Simulation summary

Cd8Zn3TcTe12 (space group P1, triclinic) / r2SCAN+rVV10 / maximum atomic magnetic moment μ_max: 3.39 μ_B / magnetization: 0.00 T / energy of the lowest non-ferromagnetic order relative to the ferromagnetic state: -10 meV per magnetic atom
Zr3CoSi3 (space group C2/m, monoclinic) / r²SCAN / maximum atomic magnetic moment μ_max: 0.92 μ_B / magnetization: 0.00 T / abs(P(E_F)): 0.00 % / energy of the lowest non-ferromagnetic order relative to the ferromagnetic state: -13 meV per magnetic atom
Y2Fe2Ga2C (space group C2/m, monoclinic) / r²SCAN / maximum atomic magnetic moment μ_max: 2.23 μ_B / magnetization: 0.00 T / abs(P(E_F)): 0.00 % / energy of the lowest non-ferromagnetic order relative to the ferromagnetic state: -126 meV per magnetic atom
Ba2SrPd (space group Pnma, orthorhombic) / r²SCAN (remark: the magnetic order is undecided) / maximum atomic magnetic moment μ_max: 0.02 μ_B / magnetization: 0.01 T / abs(P(E_F)): 5 %
Tb2MnSbO7 (space group Imma, orthorhombic) / r2SCAN+U (remark: 4f moments left out; the magnetic order is undecided) / maximum atomic magnetic moment μ_max: 3.42 μ_B / magnetization: 0.00 T / energy of the lowest non-ferromagnetic order relative to the ferromagnetic state: -1 meV per magnetic atom
CrBr2Cl (space group C2/m, monoclinic) / r2SCAN+rVV10 (remark: the magnetic order is undecided) / maximum atomic magnetic moment μ_max: 2.75 μ_B / magnetization: 0.34 T / energy of the lowest non-ferromagnetic order relative to the ferromagnetic state: 0.0 meV per magnetic atom
SmCo9Si2 (space group I41/amd, tetragonal) / r²SCAN (remark: 4f moments left out) / maximum atomic magnetic moment μ_max: 1.60 μ_B / magnetization: 1.01 T / abs(P(E_F)): 29 % / energy of the lowest non-ferromagnetic order relative to the ferromagnetic state: 63 meV per magnetic atom [observed: saturation moment per atom = 0.717 μB]
Ni3Ir7 (space group C2/m, monoclinic) / r²SCAN / maximum atomic magnetic moment μ_max: 0.84 μ_B / magnetization: 0.43 T / abs(P(E_F)): 10 % / energy of the lowest non-ferromagnetic order relative to the ferromagnetic state: 25 meV per magnetic atom